mBEEF gives Au3FeC6N6 (P-31m, no. 162) an electronic DOS in a window of about ±0.4 eV centered on the Fermi energy of 0.437 states/eV per atom and a highest spin magnetic moment among all atomic sites of 0.013 Bohr magnetons.
DFT-PBEsol predicts that BiAgS (P1, no. 1) (at 2 GPa) has a calculated energy gap of 0.00 eV.
DFT-PBEsol predicts that LiLaSrSTe2 (Cmcm, no. 63) has a volume per atom of 28.2 Å^3/atom.
DFT (LDA) predicts that W2ZnMgO8 (P2, no. 3) has an electron effective mass m* of 1.61 m_e.
DFT-PBEsol gives Ga5Ni2RuTi2 (P4/mmm, no. 123) an electronic DOS in a window of about ±0.2 eV centered on the Fermi energy of 0.543 states/eV per atom, a Hill-averaged shear modulus GH of 69.34 GPa, a VRH Young's modulus of 180.7 GPa, an elastic constant C11 of 216.2 GPa, an elastic constant C12 of 112.2 GPa and an elastic constant C13 of 128.6 GPa.
DFT-PBEsol predicts that AgNiCo8 (P3m1, no. 156) (biaxially strained by +1% in the (11-20) plane) has an electronic DOS in a window of about ±0.2 eV centered on the Fermi energy of 0.817 states/eV per atom, an electron spin polarization in an energy window around EF of -61.37 %, a highest spin magnetic moment among all atomic sites of 1.676 Bohr magnetons, an elastic strain energy of 2.397 meV atom⁻¹ and an average in-plane stress (tensile positive) of 3.615 GPa.
MS-B86bl gives DyCuPb (F-43m) a heat of formation of -0.35 eV/atom.
hybrid DFT (HSE06) predicts that AgCsS3 (C2/c, no. 15) has a calculated energy gap of 2.47 eV.
DFT-PBEsol gives Mg3LiHg2 (P4/mmm) a heat of formation of -0.26 eV/atom.
PET-OMAD-S (machine-learned potential) gives Zn2Cd3STe4 (Cm, no. 8) a volume per atom of 29.5 Å^3/atom.
PBEsol+DMFT gives Pt3Ti5 (P4/mmm, no. 123) a maximum long-time d-shell magnetic moment in the paramagnetic phase of 0.290 Bohr magnetons, a maximum short-time (τ = 0) d-shell moment of 1.637 Bohr magnetons and a quasi-particle mass in units of the bare band mass of 1.182.
M11 gives Bi2Si3O9 (P6_3/m, no. 176) (+1.2% strain applied along the [1-100] axis) a calculated energy gap of 10.68 eV.
PBEsol+DMFT gives MoWRuO8 (Cm, no. 8) a maximum long-time d-shell magnetic moment in the paramagnetic phase of 0.332 Bohr magnetons, a maximum short-time (τ = 0) d-shell moment of 1.580 Bohr magnetons and a quasi-particle mass in units of the bare band mass of 1.248.
hybrid DFT (HSE06) predicts that PdHf (P4/nmm, no. 129) (biaxially strained by -1.5% in the (110) plane) has a calculated energy gap of 0.00 eV.
PET-OMat-S (machine-learned potential) gives Sr2CoGe (R3m) (-1% uniaxial strain along [0001]) a volume per atom of 31.1 Å^3/atom.
CHGNet 0.3.0 (machine-learned potential) gives Al5Ni3PtCo (I4mm, no. 107) (biaxially strained by +1.5% in the (001) plane) a volume per atom of 12.6 Å^3/atom.